PBE gives a neutral Au-on-Ga antisite in Au2InGa2 (P63/mmc) (30-atom cell, from the pure elements) a defect formation energy of 0.55 eV.